Ag₄V₂O₇ (silver pyrovanadate) (Pbca, No. 61)
functional: BLYP
remark: it relaxed far from the starting structure
lattice constant a: 12.077 Å
lattice constant b: 16.903 Å
lattice constant c: 19.291 Å

spinel cadmium ferrite (Fd-3m, No. 227)
functional: HSE06
volume: 11.8 Å³/atom